Relaxed structures from a DFT study of Ag substituting for Al at the (211) twin boundary in θ-CuAl2

They can include metastable forms and reference structures, such as a clean host or a free molecule. Learned potentials proposed many of the starting structures, and made any amorphous part.

A periodic cell (AgAl95Cu48), relaxed in r2SCAN with the first 24 atoms held:
144
Lattice="6.8402 -4.8015 0 1.689 9.603 0 0 0 28.1067" pbc="T T T"
Cu 1.464 2.077 0.713
Cu 2.308 6.878 0.713
Al 4.456 -0.753 1.02
Al 5.3 4.048 1.02
Al 5.98 -3.622 1.318
Al 6.825 1.18 1.318
Al 1.536 -0.371 1.495
Al 2.381 4.43 1.495
Al 3.8 1.877 1.702
Al 4.644 6.678 1.702
Cu 6.787 -1.255 1.821
Cu 7.631 3.546 1.821
Cu 1.587 2.341 26.371
Cu 2.431 7.142 26.371
Al 5.429 0.671 26.752
Al 6.273 5.473 26.752
Al 0.71 0.084 27.033
Al 1.554 4.885 27.033
Al 2.979 -1.721 27.088
Al 3.823 3.08 27.088
Al 6.177 -1.979 27.387
Al 7.022 2.823 27.387
Cu 3.087 0.707 27.653
Cu 3.932 5.509 27.653
Cu 5.323 0.295 3.057
Cu 6.169 5.096 3.056
Al 1.454 2.055 3.264
Al 2.3 6.857 3.264
Al 5.309 -2.19 3.708
Al 3.002 -0.571 3.675
Al 6.153 2.613 3.709
Al 3.847 4.23 3.676
Al 7.633 -0.086 4.006
Al 8.477 4.713 4.006
Cu 3.802 1.76 4.24
Cu 4.647 6.559 4.237
Cu 2.291 3.22 5.402
Cu 3.136 8.019 5.402
Al 5.296 0.226 5.613
Al 6.14 5.026 5.61
Al 6.797 -2.43 5.93
Al 7.636 2.374 5.93
Al 2.307 0.752 6.059
Al 3.152 5.556 6.061
Al 3.804 -1.899 6.343
Al 4.647 2.911 6.349
Cu 7.639 -0.1 6.56
Cu 8.485 4.697 6.561
Cu 5.295 -3.437 7.726
Cu 6.139 1.369 7.735
Al 2.29 3.16 7.956
Al 3.143 7.952 7.953
Al 6.127 -1.106 8.349
Al 3.796 0.509 8.289
Al 4.639 5.314 8.293
Al 6.969 3.694 8.355
Al 0.809 1.02 8.68
Al 1.647 5.828 8.693
Cu 3.797 -1.96 8.89
Cu 4.626 2.842 8.895
Cu 2.308 -0.522 10.093
Cu 3.146 4.299 10.095
Al 5.281 -3.488 10.261
Al 6.123 1.328 10.272
Al 0.809 3.423 10.542
Al 1.658 8.226 10.551
Al 3.16 1.81 10.737
Al 4.035 6.616 10.755
Al 4.632 -0.79 11.028
Al 5.476 4.011 11.018
Cu 0.769 0.929 11.193
Cu 1.633 5.749 11.245
Cu 6.12 -2.311 12.292
Cu 6.97 2.501 12.316
Al 2.292 -0.623 12.67
Al 3.175 4.228 12.654
Al 7.052 -0.082 13.019
Al 7.931 4.786 13.045
Al 5.591 6.544 13.046
Al 4.723 1.746 13.05
Ag 1.746 2.055 13.331
Al 2.403 6.823 13.308
Cu 4.637 -0.688 13.602
Cu 5.5 4.109 13.598
Cu 6.189 -2.159 14.757
Cu 7.083 2.681 14.758
Al 3.263 0.753 15.121
Al 4.085 5.542 15.071
Al 1.66 3.549 15.427
Al 2.553 8.363 15.424
Al 6.132 0.326 15.551
Al 6.983 5.125 15.573
Al 3.886 -1.891 15.76
Al 4.768 2.927 15.773
Cu 0.874 1.186 15.907
Cu 1.737 5.996 15.863
Cu 2.367 -0.327 17.133
Cu 3.212 4.474 17.104
Al 6.235 -2.087 17.314
Al 7.081 2.699 17.319
Al 4.692 0.551 17.741
Al 5.527 5.351 17.749
Al 2.384 2.156 17.77
Al 3.222 6.949 17.775
Al 0.048 0.037 18.079
Al 0.901 4.854 18.073
Cu 3.895 -1.783 18.305
Cu 4.737 3.024 18.31
Cu 5.409 -3.233 19.466
Cu 6.25 1.567 19.469
Al 2.402 -0.238 19.678
Al 3.239 4.564 19.666
Al 0.906 2.422 19.995
Al 1.747 7.222 19.999
Al 5.39 -0.767 20.122
Al 6.235 4.035 20.123
Al 3.894 1.884 20.42
Al 4.738 6.678 20.418
Cu 0.057 0.095 20.627
Cu 0.9 4.896 20.628
Cu 2.403 3.432 21.794
Cu 3.248 8.23 21.794
Al 5.411 -3.152 22.022
Al 6.255 1.653 22.023
Al 3.905 -0.507 22.36
Al 1.572 1.105 22.413
Al 4.751 4.294 22.36
Al 2.417 5.905 22.414
Al 6.897 -1.016 22.762
Al 7.74 3.786 22.762
Cu 3.911 1.964 22.966
Cu 4.757 6.764 22.965
Cu 5.401 0.526 24.171
Cu 6.245 5.328 24.172
Al 2.417 3.497 24.325
Al 3.26 8.298 24.324
Al 6.895 -3.397 24.607
Al 7.741 1.404 24.608
Al 4.525 -1.8 24.818
Al 5.369 3.002 24.819
Al 3.071 0.798 25.092
Al 3.913 5.599 25.092
Cu 6.907 -0.915 25.311
Cu 7.752 3.888 25.312

A periodic cell (AgAl95Cu48), relaxed in r2SCAN with the first 24 atoms held:
144
Lattice="6.8402 -4.8015 0 1.689 9.603 0 0 0 28.1067" pbc="T T T"
Cu 1.464 2.077 0.713
Cu 2.308 6.878 0.713
Al 4.456 -0.753 1.02
Al 5.3 4.048 1.02
Al 5.98 -3.622 1.318
Al 6.825 1.18 1.318
Al 1.536 -0.371 1.495
Al 2.381 4.43 1.495
Al 3.8 1.877 1.702
Al 4.644 6.678 1.702
Cu 6.787 -1.255 1.821
Cu 7.631 3.546 1.821
Cu 1.587 2.341 26.371
Cu 2.431 7.142 26.371
Al 5.429 0.671 26.752
Al 6.273 5.473 26.752
Al 0.71 0.084 27.033
Al 1.554 4.885 27.033
Al 2.979 -1.721 27.088
Al 3.823 3.08 27.088
Al 6.177 -1.979 27.387
Al 7.022 2.823 27.387
Cu 3.087 0.707 27.653
Cu 3.932 5.509 27.653
Cu 5.325 0.297 3.057
Cu 6.172 5.098 3.056
Al 1.46 2.061 3.266
Al 2.303 6.861 3.265
Al 5.313 -2.186 3.708
Al 3.006 -0.565 3.675
Al 6.156 2.615 3.706
Al 3.85 4.237 3.675
Al 7.635 -0.082 4.005
Al 8.484 4.717 4.005
Cu 3.808 1.766 4.24
Cu 4.652 6.564 4.236
Cu 2.3 3.231 5.403
Cu 3.146 8.025 5.403
Al 5.307 0.24 5.615
Al 6.152 5.035 5.611
Al 6.807 -2.416 5.923
Al 7.645 2.387 5.924
Al 2.316 0.763 6.056
Al 3.168 5.563 6.067
Al 3.816 -1.887 6.337
Al 4.656 2.918 6.349
Cu 7.652 -0.083 6.558
Cu 8.497 4.705 6.56
Cu 5.315 -3.418 7.72
Cu 6.163 1.392 7.738
Al 2.309 3.18 7.959
Al 3.156 7.963 7.956
Al 6.146 -1.089 8.343
Al 3.816 0.535 8.279
Al 4.664 5.33 8.298
Al 6.993 3.716 8.372
Al 0.831 1.037 8.668
Al 1.67 5.843 8.697
Cu 3.814 -1.941 8.879
Cu 4.646 2.863 8.896
Cu 2.335 -0.495 10.081
Cu 3.164 4.317 10.105
Al 5.318 -3.467 10.255
Al 6.16 1.356 10.27
Al 0.832 3.471 10.539
Al 1.67 8.286 10.597
Al 3.206 1.838 10.748
Al 4.047 6.637 10.739
Al 4.674 -0.766 10.999
Al 5.487 4.035 11.032
Cu 0.836 1.006 11.18
Cu 1.664 5.775 11.257
Cu 6.146 -2.273 12.28
Cu 6.967 2.515 12.317
Al 2.344 -0.636 12.61
Al 3.145 4.19 12.684
Al 7.03 -0.018 13.021
Al 5.62 6.527 13.036
Al 4.729 1.745 13.05
Al 1.577 2.033 13.278
Al 2.396 6.823 13.337
Ag 8.248 4.727 13.351
Cu 4.626 -0.691 13.593
Cu 5.467 4.1 13.599
Cu 6.195 -2.155 14.73
Cu 7.01 2.6 14.759
Al 3.244 0.747 15.092
Al 4.067 5.546 15.076
Al 1.676 3.537 15.412
Al 6.107 0.292 15.569
Al 6.9 5.115 15.555
Al 2.447 8.295 15.575
Al 3.869 -1.887 15.756
Cu 0.873 1.167 15.839
Al 4.726 2.914 15.767
Cu 1.702 5.951 15.886
Cu 2.353 -0.333 17.122
Cu 3.191 4.457 17.117
Al 6.203 -2.13 17.297
Al 7.051 2.684 17.321
Al 4.662 0.539 17.752
Al 2.353 2.137 17.768
Al 5.509 5.342 17.753
Al 3.22 6.916 17.811
Al 0.028 0.035 18.072
Al 0.87 4.81 18.076
Cu 3.875 -1.79 18.312
Cu 4.713 3.009 18.312
Cu 5.393 -3.248 19.466
Cu 6.235 1.552 19.461
Al 2.385 -0.249 19.676
Al 3.225 4.55 19.678
Al 0.887 2.407 20
Al 1.73 7.208 20.005
Al 5.373 -0.782 20.124
Al 6.217 4.023 20.125
Al 3.877 1.868 20.423
Al 4.728 6.668 20.426
Cu 0.042 0.079 20.627
Cu 0.883 4.881 20.627
Cu 2.389 3.417 21.796
Cu 3.236 8.221 21.796
Al 5.4 -3.162 22.021
Al 6.241 1.64 22.019
Al 3.895 -0.516 22.364
Al 1.562 1.092 22.413
Al 4.739 4.285 22.364
Al 2.407 5.892 22.413
Al 6.883 -1.025 22.761
Al 7.729 3.774 22.763
Cu 3.902 1.955 22.967
Cu 4.747 6.755 22.968
Cu 5.394 0.521 24.172
Cu 6.241 5.321 24.171
Al 2.41 3.492 24.324
Al 3.255 8.294 24.323
Al 6.892 -3.402 24.611
Al 7.735 1.401 24.608
Al 4.522 -1.807 24.817
Al 5.364 2.995 24.818
Al 3.066 0.794 25.095
Al 3.911 5.594 25.093
Cu 6.904 -0.917 25.311
Cu 7.748 3.883 25.312

A periodic cell (AgAl95Cu48), relaxed in r2SCAN with the first 24 atoms held:
144
Lattice="6.8402 -4.8015 0 1.689 9.603 0 0 0 28.1067" pbc="T T T"
Cu 1.464 2.077 0.713
Cu 2.308 6.878 0.713
Al 4.456 -0.753 1.02
Al 5.3 4.048 1.02
Al 5.98 -3.622 1.318
Al 6.825 1.18 1.318
Al 1.536 -0.371 1.495
Al 2.381 4.43 1.495
Al 3.8 1.877 1.702
Al 4.644 6.678 1.702
Cu 6.787 -1.255 1.821
Cu 7.631 3.546 1.821
Cu 1.587 2.341 26.371
Cu 2.431 7.142 26.371
Al 5.429 0.671 26.752
Al 6.273 5.473 26.752
Al 0.71 0.084 27.033
Al 1.554 4.885 27.033
Al 2.979 -1.721 27.088
Al 3.823 3.08 27.088
Al 6.177 -1.979 27.387
Al 7.022 2.823 27.387
Cu 3.087 0.707 27.653
Cu 3.932 5.509 27.653
Cu 5.324 0.29 3.057
Cu 6.167 5.091 3.057
Al 1.453 2.048 3.265
Al 2.297 6.85 3.265
Al 5.309 -2.196 3.71
Al 3.001 -0.581 3.677
Al 6.154 2.606 3.708
Al 3.845 4.22 3.677
Al 7.634 -0.095 4.01
Al 8.475 4.705 4.01
Cu 3.802 1.748 4.241
Cu 4.646 6.551 4.24
Cu 2.29 3.203 5.405
Cu 3.135 8.006 5.404
Al 5.296 0.212 5.612
Al 6.139 5.014 5.613
Al 6.791 -2.448 5.93
Al 7.637 2.355 5.93
Al 2.305 0.737 6.062
Al 3.15 5.539 6.059
Al 4.648 2.893 6.35
Al 3.801 -1.908 6.352
Cu 7.639 -0.122 6.565
Cu 8.481 4.678 6.565
Cu 5.295 -3.453 7.734
Cu 6.141 1.347 7.732
Al 2.288 3.127 7.96
Al 3.129 7.928 7.958
Al 3.793 0.486 8.29
Al 4.634 5.289 8.289
Al 6.127 -1.13 8.354
Al 6.97 3.673 8.356
Al 0.804 0.993 8.696
Al 1.648 5.795 8.701
Cu 3.784 -1.985 8.899
Cu 4.632 2.82 8.895
Cu 2.295 -0.547 10.103
Cu 3.144 4.262 10.103
Al 5.286 -3.513 10.262
Al 6.133 1.298 10.266
Al 0.807 3.391 10.554
Al 1.643 8.186 10.557
Al 3.157 1.789 10.734
Al 4.011 6.584 10.754
Al 4.629 -0.81 11.017
Al 5.475 3.984 11.028
Cu 0.796 0.897 11.254
Cu 1.631 5.698 11.262
Cu 6.116 -2.345 12.29
Cu 6.955 2.445 12.327
Al 2.273 -0.69 12.682
Al 3.111 4.109 12.682
Al 7.003 -0.095 13.035
Al 4.705 1.681 12.971
Al 7.843 4.719 12.994
Al 5.574 6.484 13.021
Al 1.529 1.965 13.334
Al 2.381 6.765 13.328
Cu 4.601 -0.763 13.562
Cu 5.452 4.052 13.589
Cu 6.2 -2.222 14.722
Cu 7.156 2.782 14.759
Al 3.273 0.715 15.057
Al 4.106 5.514 15.063
Al 1.695 3.621 15.382
Al 2.626 8.421 15.353
Ag 6.182 0.324 15.564
Al 7.017 5.139 15.583
Al 3.903 -1.915 15.75
Al 4.776 2.896 15.752
Cu 0.95 1.244 15.883
Cu 1.831 6.081 15.869
Cu 2.394 -0.296 17.122
Cu 3.231 4.494 17.11
Al 6.248 -2.08 17.307
Al 7.102 2.734 17.308
Al 5.539 5.376 17.747
Al 4.699 0.579 17.762
Al 2.399 2.19 17.764
Al 3.24 6.99 17.772
Al 0.079 0.073 18.073
Al 0.915 4.886 18.056
Cu 3.906 -1.756 18.299
Cu 4.745 3.046 18.301
Cu 5.416 -3.212 19.46
Cu 6.261 1.598 19.466
Al 2.414 -0.218 19.676
Al 3.252 4.587 19.67
Al 0.913 2.444 19.983
Al 1.756 7.245 19.992
Al 5.399 -0.745 20.121
Al 6.24 4.061 20.121
Al 3.901 1.902 20.413
Al 4.746 6.707 20.412
Cu 0.065 0.116 20.624
Cu 0.908 4.917 20.618
Cu 2.408 3.448 21.789
Cu 3.252 8.25 21.793
Al 5.413 -3.133 22.02
Al 6.26 1.671 22.019
Al 3.91 -0.495 22.359
Al 1.577 1.123 22.409
Al 4.753 4.308 22.358
Al 2.418 5.923 22.41
Al 6.901 -1 22.757
Al 7.745 3.804 22.759
Cu 3.915 1.976 22.962
Cu 4.757 6.778 22.963
Cu 5.403 0.537 24.169
Cu 6.247 5.34 24.169
Al 2.414 3.502 24.323
Al 3.26 8.306 24.326
Al 6.898 -3.391 24.606
Al 7.74 1.411 24.606
Al 4.524 -1.789 24.819
Al 5.371 3.01 24.817
Al 3.072 0.804 25.089
Al 3.917 5.608 25.089
Cu 6.907 -0.91 25.311
Cu 7.751 3.892 25.31

A periodic cell (AgAl95Cu48), relaxed in r2SCAN with the first 24 atoms held:
144
Lattice="6.8402 -4.8015 0 1.689 9.603 0 0 0 28.1067" pbc="T T T"
Cu 1.464 2.077 0.713
Cu 2.308 6.878 0.713
Al 4.456 -0.753 1.02
Al 5.3 4.048 1.02
Al 5.98 -3.622 1.318
Al 6.825 1.18 1.318
Al 1.536 -0.371 1.495
Al 2.381 4.43 1.495
Al 3.8 1.877 1.702
Al 4.644 6.678 1.702
Cu 6.787 -1.255 1.821
Cu 7.631 3.546 1.821
Cu 1.587 2.341 26.371
Cu 2.431 7.142 26.371
Al 5.429 0.671 26.752
Al 6.273 5.473 26.752
Al 0.71 0.084 27.033
Al 1.554 4.885 27.033
Al 2.979 -1.721 27.088
Al 3.823 3.08 27.088
Al 6.177 -1.979 27.387
Al 7.022 2.823 27.387
Cu 3.087 0.707 27.653
Cu 3.932 5.509 27.653
Cu 5.319 0.291 3.057
Cu 6.165 5.092 3.057
Al 1.449 2.048 3.261
Al 2.296 6.85 3.263
Al 5.306 -2.195 3.708
Al 2.997 -0.58 3.678
Al 6.148 2.608 3.707
Al 3.841 4.222 3.676
Al 7.627 -0.094 4.007
Al 8.473 4.709 4.008
Cu 3.795 1.751 4.239
Cu 4.643 6.553 4.239
Cu 2.281 3.205 5.401
Cu 3.128 8.008 5.4
Al 5.284 0.21 5.609
Al 6.131 5.015 5.612
Al 6.782 -2.449 5.934
Al 7.63 2.358 5.931
Al 2.296 0.739 6.06
Al 3.138 5.542 6.053
Al 4.636 2.894 6.348
Al 3.796 -1.909 6.354
Cu 7.623 -0.123 6.557
Cu 8.472 4.682 6.563
Cu 5.282 -3.46 7.742
Cu 6.124 1.351 7.724
Al 2.273 3.126 7.952
Al 3.128 7.937 7.954
Al 6.105 -1.126 8.348
Al 3.783 0.487 8.292
Al 4.623 5.291 8.284
Al 6.958 3.672 8.357
Al 0.792 0.997 8.695
Al 1.631 5.81 8.671
Cu 3.776 -1.987 8.903
Cu 4.624 2.826 8.894
Cu 2.293 -0.542 10.102
Cu 3.115 4.277 10.053
Al 5.254 -3.53 10.285
Al 6.114 1.313 10.263
Al 0.795 3.395 10.529
Al 1.64 8.199 10.546
Al 3.161 1.801 10.735
Al 4.004 6.574 10.756
Al 4.627 -0.809 11.016
Al 5.403 3.972 11.08
Cu 0.787 0.905 11.244
Cu 1.606 5.736 11.195
Cu 6.112 -2.334 12.305
Cu 6.962 2.451 12.326
Al 2.285 -0.692 12.682
Ag 3.036 4.04 12.806
Al 7.058 -0.102 13
Al 7.877 4.709 12.993
Al 5.577 6.509 13.035
Al 4.714 1.758 13.054
Al 2.404 6.73 13.303
Al 1.494 1.916 13.353
Cu 4.638 -0.696 13.586
Cu 5.564 4.098 13.655
Cu 6.253 -2.088 14.765
Cu 7.125 2.675 14.782
Al 3.267 0.741 15.086
Al 4.14 5.535 15.099
Al 1.76 3.595 15.376
Al 2.616 8.387 15.351
Al 6.203 0.345 15.569
Al 7.044 5.148 15.566
Al 3.929 -1.882 15.763
Al 4.782 2.901 15.78
Cu 0.926 1.228 15.879
Cu 1.801 6.035 15.893
Cu 2.395 -0.311 17.119
Cu 3.245 4.491 17.129
Al 6.265 -2.063 17.32
Al 7.121 2.727 17.336
Al 4.723 0.566 17.736
Al 5.566 5.367 17.744
Al 2.414 2.172 17.757
Al 3.256 6.981 17.774
Al 0.082 0.079 18.065
Al 0.932 4.874 18.079
Cu 3.917 -1.763 18.307
Cu 4.767 3.035 18.312
Cu 5.428 -3.214 19.47
Cu 6.272 1.581 19.478
Al 2.418 -0.223 19.672
Al 3.267 4.579 19.675
Al 0.926 2.435 19.991
Al 1.768 7.236 19.996
Al 5.409 -0.75 20.125
Al 6.256 4.052 20.127
Al 3.913 1.895 20.419
Al 4.755 6.699 20.416
Cu 0.075 0.113 20.623
Cu 0.921 4.91 20.632
Cu 2.418 3.441 21.793
Cu 3.26 8.245 21.792
Al 5.423 -3.136 22.023
Al 6.269 1.662 22.029
Al 3.917 -0.498 22.359
Al 1.583 1.117 22.416
Al 4.763 4.304 22.361
Al 2.429 5.917 22.415
Al 6.91 -1.005 22.762
Al 7.753 3.801 22.76
Cu 3.922 1.972 22.966
Cu 4.765 6.775 22.963
Cu 5.407 0.533 24.172
Cu 6.251 5.337 24.171
Al 2.421 3.5 24.326
Al 3.265 8.304 24.326
Al 6.9 -3.393 24.605
Al 7.745 1.409 24.606
Al 4.529 -1.794 24.82
Al 5.375 3.009 24.82
Al 3.074 0.804 25.089
Al 3.919 5.606 25.089
Cu 6.911 -0.912 25.311
Cu 7.755 3.891 25.312

A periodic cell (AgAl95Cu48), relaxed in r2SCAN with the first 24 atoms held:
144
Lattice="6.8402 -4.8015 0 1.689 9.603 0 0 0 28.1067" pbc="T T T"
Cu 1.464 2.077 0.713
Cu 2.308 6.878 0.713
Al 4.456 -0.753 1.02
Al 5.3 4.048 1.02
Al 5.98 -3.622 1.318
Al 6.825 1.18 1.318
Al 1.536 -0.371 1.495
Al 2.381 4.43 1.495
Al 3.8 1.877 1.702
Al 4.644 6.678 1.702
Cu 6.787 -1.255 1.821
Cu 7.631 3.546 1.821
Cu 1.587 2.341 26.371
Cu 2.431 7.142 26.371
Al 5.429 0.671 26.752
Al 6.273 5.473 26.752
Al 0.71 0.084 27.033
Al 1.554 4.885 27.033
Al 2.979 -1.721 27.088
Al 3.823 3.08 27.088
Al 6.177 -1.979 27.387
Al 7.022 2.823 27.387
Cu 3.087 0.707 27.653
Cu 3.932 5.509 27.653
Cu 5.327 0.289 3.057
Cu 6.172 5.092 3.057
Al 1.458 2.05 3.265
Al 2.301 6.852 3.264
Al 5.315 -2.194 3.71
Al 3.006 -0.58 3.673
Al 6.159 2.607 3.707
Al 3.851 4.221 3.674
Al 7.64 -0.096 4.006
Al 8.483 4.705 4.007
Cu 3.809 1.75 4.239
Cu 4.653 6.552 4.239
Cu 2.301 3.205 5.404
Cu 3.146 8.008 5.402
Al 5.304 0.212 5.611
Al 6.149 5.014 5.612
Al 6.803 -2.444 5.927
Al 7.649 2.358 5.926
Al 2.319 0.738 6.061
Al 3.162 5.542 6.059
Al 4.66 2.893 6.348
Al 3.815 -1.909 6.35
Cu 7.651 -0.118 6.56
Cu 8.496 4.682 6.561
Cu 5.314 -3.453 7.729
Cu 6.156 1.351 7.726
Al 2.304 3.133 7.958
Al 3.153 7.937 7.955
Al 3.814 0.489 8.292
Al 4.654 5.292 8.283
Al 6.144 -1.128 8.351
Al 6.988 3.676 8.355
Al 0.823 0.994 8.697
Al 1.671 5.81 8.687
Cu 3.807 -1.985 8.895
Cu 4.649 2.824 8.894
Cu 2.323 -0.543 10.1
Cu 3.161 4.27 10.091
Al 5.311 -3.518 10.262
Al 6.152 1.31 10.261
Al 0.834 3.389 10.543
Al 1.669 8.197 10.553
Al 3.196 1.796 10.749
Al 4.037 6.585 10.748
Al 4.668 -0.814 10.994
Al 5.489 3.99 11.025
Cu 1.654 5.718 11.24
Cu 0.832 0.898 11.258
Cu 6.152 -2.359 12.295
Cu 6.973 2.462 12.318
Al 2.321 -0.687 12.688
Al 3.142 4.151 12.67
Al 7.056 -0.097 12.989
Al 4.735 1.7 13.008
Al 7.882 4.716 13.007
Al 5.598 6.502 13.017
Al 1.559 1.997 13.322
Al 2.392 6.791 13.313
Cu 4.69 -0.759 13.509
Cu 5.467 4.085 13.599
Cu 6.225 -2.112 14.759
Cu 7.09 2.722 14.766
Ag 3.253 0.797 15.002
Al 4.087 5.558 15.073
Al 1.687 3.576 15.411
Al 2.599 8.412 15.371
Al 6.111 0.36 15.513
Al 6.983 5.157 15.556
Al 3.879 -1.841 15.738
Al 4.738 2.936 15.765
Cu 0.841 1.228 15.936
Cu 1.732 6.029 15.857
Cu 3.194 4.504 17.11
Cu 2.324 -0.314 17.176
Al 6.212 -2.056 17.322
Al 7.058 2.73 17.317
Al 4.664 0.568 17.741
Al 5.519 5.374 17.739
Al 2.365 2.173 17.781
Al 3.205 6.975 17.768
Al 0.022 0.065 18.085
Al 0.875 4.885 18.063
Cu 3.878 -1.765 18.302
Cu 4.714 3.045 18.301
Cu 5.39 -3.21 19.474
Cu 6.227 1.589 19.465
Al 2.385 -0.216 19.685
Al 3.219 4.587 19.664
Al 0.887 2.441 19.999
Al 1.728 7.24 19.995
Al 5.374 -0.745 20.119
Al 6.215 4.055 20.116
Al 3.877 1.905 20.418
Al 4.724 6.696 20.418
Cu 0.037 0.113 20.631
Cu 0.883 4.916 20.622
Cu 2.389 3.45 21.794
Cu 3.234 8.246 21.793
Al 5.395 -3.137 22.027
Al 6.242 1.673 22.021
Al 3.891 -0.495 22.364
Al 1.562 1.12 22.411
Al 4.738 4.307 22.359
Al 2.402 5.922 22.41
Al 6.886 -1.001 22.759
Al 7.731 3.8 22.765
Cu 3.9 1.976 22.964
Cu 4.744 6.775 22.966
Cu 5.394 0.537 24.17
Cu 6.238 5.338 24.172
Al 2.408 3.505 24.325
Al 3.25 8.306 24.324
Al 6.891 -3.392 24.608
Al 7.734 1.411 24.608
Al 4.52 -1.791 24.818
Al 5.364 3.01 24.814
Al 3.067 0.801 25.091
Al 3.91 5.604 25.091
Cu 6.902 -0.91 25.311
Cu 7.747 3.892 25.314

A periodic cell (AgAl95Cu48), relaxed in r2SCAN with the first 24 atoms held:
144
Lattice="6.8402 -4.8015 0 1.689 9.603 0 0 0 28.1067" pbc="T T T"
Cu 1.464 2.077 0.713
Cu 2.308 6.878 0.713
Al 4.456 -0.753 1.02
Al 5.3 4.048 1.02
Al 5.98 -3.622 1.318
Al 6.825 1.18 1.318
Al 1.536 -0.371 1.495
Al 2.381 4.43 1.495
Al 3.8 1.877 1.702
Al 4.644 6.678 1.702
Cu 6.787 -1.255 1.821
Cu 7.631 3.546 1.821
Cu 1.587 2.341 26.371
Cu 2.431 7.142 26.371
Al 5.429 0.671 26.752
Al 6.273 5.473 26.752
Al 0.71 0.084 27.033
Al 1.554 4.885 27.033
Al 2.979 -1.721 27.088
Al 3.823 3.08 27.088
Al 6.177 -1.979 27.387
Al 7.022 2.823 27.387
Cu 3.087 0.707 27.653
Cu 3.932 5.509 27.653
Cu 5.324 0.289 3.058
Cu 6.168 5.091 3.056
Al 1.454 2.047 3.263
Al 2.298 6.849 3.264
Al 5.311 -2.196 3.709
Al 3.001 -0.581 3.677
Al 6.154 2.606 3.709
Al 3.846 4.22 3.675
Al 7.634 -0.096 4.008
Al 8.477 4.706 4.009
Cu 3.803 1.749 4.24
Cu 4.647 6.551 4.239
Cu 2.291 3.204 5.402
Cu 3.135 8.005 5.404
Al 5.296 0.211 5.611
Al 6.139 5.013 5.611
Al 6.795 -2.447 5.929
Al 7.639 2.356 5.931
Al 2.307 0.738 6.061
Al 3.152 5.538 6.059
Al 3.802 -1.91 6.348
Al 4.649 2.893 6.349
Cu 7.64 -0.122 6.564
Cu 8.483 4.681 6.562
Cu 5.296 -3.453 7.731
Cu 6.142 1.347 7.73
Al 2.296 3.129 7.955
Al 3.134 7.93 7.955
Al 3.793 0.491 8.293
Al 4.64 5.289 8.287
Al 6.129 -1.127 8.358
Al 6.972 3.672 8.354
Al 0.808 0.999 8.688
Al 1.651 5.796 8.695
Cu 3.786 -1.982 8.892
Cu 4.636 2.817 8.897
Cu 2.302 -0.542 10.099
Cu 3.151 4.262 10.094
Al 5.275 -3.51 10.263
Al 6.136 1.293 10.267
Al 1.656 8.187 10.55
Al 0.812 3.393 10.559
Al 3.173 1.786 10.759
Al 4.028 6.587 10.754
Al 4.631 -0.81 11.022
Al 5.488 3.977 11.024
Cu 0.783 0.902 11.226
Cu 1.647 5.708 11.247
Cu 6.103 -2.344 12.296
Cu 6.979 2.447 12.32
Al 3.155 4.129 12.646
Al 2.286 -0.665 12.678
Al 7.044 -0.107 13.023
Al 4.74 1.702 13.02
Al 7.866 4.723 13.003
Al 5.562 6.505 13.043
Al 1.506 1.938 13.293
Al 2.407 6.783 13.308
Cu 4.628 -0.72 13.597
Cu 5.486 4.069 13.598
Cu 6.193 -2.166 14.75
Cu 7.075 2.659 14.768
Al 3.234 0.732 15.062
Al 4.08 5.521 15.078
Ag 1.886 3.566 15.187
Al 2.58 8.37 15.375
Al 6.193 0.299 15.576
Al 6.983 5.113 15.555
Al 3.902 -1.902 15.762
Al 4.748 2.904 15.775
Cu 0.869 1.164 15.865
Cu 1.774 6.063 15.925
Cu 2.387 -0.309 17.114
Cu 3.26 4.544 17.178
Al 6.248 -2.091 17.306
Al 7.092 2.722 17.331
Al 4.703 0.568 17.741
Al 2.388 2.199 17.703
Al 5.555 5.372 17.749
Al 3.24 6.994 17.797
Al 0.071 0.064 18.073
Al 0.924 4.859 18.067
Cu 3.905 -1.76 18.304
Cu 4.749 3.031 18.312
Cu 5.414 -3.216 19.466
Cu 6.262 1.581 19.471
Al 2.407 -0.221 19.669
Al 3.259 4.579 19.688
Al 0.924 2.437 19.96
Al 1.75 7.241 20.01
Al 5.402 -0.752 20.117
Al 6.246 4.051 20.125
Al 3.902 1.888 20.416
Al 4.745 6.707 20.419
Cu 0.069 0.12 20.625
Cu 0.907 4.908 20.628
Cu 2.406 3.438 21.788
Cu 3.25 8.249 21.798
Al 5.412 -3.136 22.022
Al 6.257 1.66 22.023
Al 3.911 -0.497 22.354
Al 1.57 1.121 22.418
Al 4.75 4.304 22.359
Al 2.42 5.917 22.415
Al 6.901 -1.004 22.762
Al 7.741 3.798 22.756
Cu 3.913 1.971 22.963
Cu 4.757 6.776 22.964
Cu 5.401 0.533 24.172
Cu 6.245 5.336 24.17
Al 2.415 3.502 24.324
Al 3.258 8.303 24.326
Al 6.892 -3.39 24.611
Al 7.741 1.408 24.607
Al 4.525 -1.793 24.817
Al 5.37 3.008 24.817
Al 3.071 0.804 25.089
Al 3.915 5.605 25.09
Cu 6.907 -0.91 25.313
Cu 7.75 3.891 25.31
